Computed values

DD-r2SCANH with spin-orbit coupling predicts that strontium zinc oxide (SrZnO2) (space group I-4m2) has a DD-r2SCANH minimum direct gap minus fundamental gap of 0.00 eV.
DD-r2SCANH with spin-orbit coupling predicts that RuSi2 (space group Cmce) has a DD-r2SCANH minimum direct gap minus fundamental gap of 0.00 eV.
DD-r2SCANH with spin-orbit coupling predicts that LaSnSbO6 (space group P312) has a DD-r2SCANH minimum direct gap minus fundamental gap of 0.11 eV.
DD-r2SCANH with spin-orbit coupling gives Zn4B6O12S (space group I-43m) a DD-r2SCANH minimum direct gap minus fundamental gap of 0.00 eV.
DD-r2SCANH with spin-orbit coupling predicts that BeHgTe2 (space group I-42d) has a DD-r2SCANH minimum direct gap minus fundamental gap of 0.00 eV.
DD-r2SCANH with spin-orbit coupling predicts that Ga2InP3 (space group Cmc21) has a DD-r2SCANH minimum direct gap minus fundamental gap of 0.00 eV.
DD-r2SCANH with spin-orbit coupling gives bismuth sulfide (Bi2S3) (space group C2/m) a DD-r2SCANH minimum direct gap minus fundamental gap of 0.05 eV.
DD-r2SCANH with spin-orbit coupling gives rubidium lead fluoride (RbPbF3) (space group R3c) a DD-r2SCANH minimum direct gap minus fundamental gap of 0.06 eV.
DD-r2SCANH with spin-orbit coupling gives IrSiSe3 (space group P-31m) a DD-r2SCANH minimum direct gap minus fundamental gap of 0.16 eV.
DD-r2SCANH with spin-orbit coupling gives cesium iodate (CsIO3) (space group Pmn21) a DD-r2SCANH minimum direct gap minus fundamental gap of 0.00 eV.
DD-r2SCANH with spin-orbit coupling gives ordered Ge0.25Si0.75 (space group R-3m) a DD-r2SCANH minimum direct gap minus fundamental gap of 0.79 eV.
DD-r2SCANH gives LiBe2AlS4 (space group Pc) a DD-r2SCANH minimum direct gap minus fundamental gap of 0.09 eV.
DD-r2SCANH with spin-orbit coupling predicts that BeLi2GeS4 (space group I-4) has a DD-r2SCANH minimum direct gap minus fundamental gap of 0.32 eV.
DD-r2SCANH gives silicon carbide (SiC) (space group P42/mnm) a DD-r2SCANH minimum direct gap minus fundamental gap of 0.89 eV.
DD-r2SCANH with spin-orbit coupling predicts that InSiSe3 (space group P-31m) has a DD-r2SCANH minimum direct gap minus fundamental gap of 0.38 eV.
DD-r2SCANH with spin-orbit coupling predicts that Y4Zr3O12 (space group P-1) has a DD-r2SCANH minimum direct gap minus fundamental gap of 0.14 eV.